Cs2NaTiBr6 (Fm-3m) by r2SCAN (remark: doubtful: the run may have ended in a false, metastable or unconverged electronic or spin state) => computed band gap 0.00 eV
Ag2MgGeS4(100) (I-4, tetragonal), d_slab = 8.5 Å by vdW-DF3-opt2 (remark: doubtful: it includes the strain energy of another functional's geometry) => surface energy 0.71 J/m2
Pt3CoSe6 (R-3, rhombohedral) by r2SCAN => density of states within about 0.4 eV of the Fermi level 0.421 states/eV per atom, shear modulus (Hill average) 22.67 GPa, Young's modulus (Hill average) 61.17 GPa, elastic constant C11 148.4 GPa, elastic constant C12 63.35 GPa, elastic constant C13 45.72 GPa
Ni2PdSc (P4/mmm, tetragonal), neutral palladium vacancy defect, calculated in a cell of 32 atoms by BLYP (remark: doubtful) => net spin moment of the cell 1.753 μB
Hf3ZrTiSe10, Cl substituting for Se (site 2 of 10) in a sheet, 1 in 20 by optPBE-vdW (remark: doubtful: it includes the strain energy of another functional's geometry) => substitution energy -0.91 eV
PtSbSe (Pmn21), (010) surface, 15.5 Å film by r2SCAN => density of states within about 0.2 eV of the Fermi level 0.474 states/eV per atom
Al4GaInSb6 (Pm, monoclinic), neutral indium vacancy defect, calculated in a cell of 48 atoms by LDA (remark: doubtful) => net spin moment of the cell 0.000 μB, largest spin moment on one atom 0.000 μB
Ga2ZnPdSr (I-4m2, tetragonal) by PBEsol => density of states within about 0.4 eV of the Fermi level 0.494 states/eV per atom
Al3Pt4Sc(11-20) (R-3m, rhombohedral), d_slab = 6.4 Å by HSE12s (remark: doubtful: it includes the strain energy of another functional's geometry) => surface energy 1.60 J/m2
HgZn2S3 (R3), As substituting for S (site 2 of 4), 1 in 24 by PET-OMAD-S (machine-learned potential) => substitution energy 1.74 eV
PbSrBaF6 (Imm2, orthorhombic) by MGGAC => hole mass (harmonic mean over directions) 3.027 m_e
TcNa4O5 (I4, tetragonal), magnesium-on-sodium substitution, 1 out of 12 by BLYP (remark: doubtful: the cells may be in different spin or electronic states, so their differences needn't come from the stated change) => density of states within about 0.4 eV of the Fermi level 0.465 states/eV per atom